At the r2SCAN meta-GGA level, TaNbV2O10 in Pm shows a calculated energy gap of 1.3 eV.
According to DFT (PBEsol), N replacing O (NO) in zincite (ZnO) (substituted fraction x = 1/18) has a lattice parameter a of 3.224 Å, a lattice parameter c of 5.235 Å, a ⟨d⟩ from the doped site to its 4 NNs of 1.926 Å and a relative change in volume per atom of -0.058 %.
According to rev-vdW-DF2, a neutral Se vacancy (VSe) (next to 3 In) in ordered In0.5Ga0.5Se in R3m (-1.6% biaxial epitaxial strain on (0001) (ordered-phase indexing), 28-atom simulation cell, elemental phases as reference) (remark: doubtful: it includes the strain energy of another functional's geometry) has a formation energy E_f of 1.3 eV.
According to DFT-LDA, In on a lattice site (InSi) in c-Si (substituted fraction x = 1/54) (remark: doubtful: it includes the strain energy of another functional's geometry) has a substitution energy of 1.5 eV.
At the DFT (PBE) level, the (0001) surface of 4H-Ge in P63/mmc (13.1 Å film, hydrogen-capped) shows an E_vac − E_VBM of 4.3 eV.
At the MACE-MPA-0+D3(BJ) (machine-learned potential) level, CdHg3I5Br3 in Pmm2 shows a cell volume per atom of 38 A^3/atom.
At the r2SCAN meta-GGA level, S replacing N (SN) (site 3 of 4) in Ti7C3N4 in R3m (8.33% S-doped) shows a mean density of states in a window of roughly ±0.4 eV centred on EF of 0.315 states/eV per atom.
At the PBE+D3(BJ) level, GeBi2I2 in R-3m (remark: doubtful) shows a mean density of states in a window of roughly ±0.2 eV centred on EF of 0.035 states/eV per atom.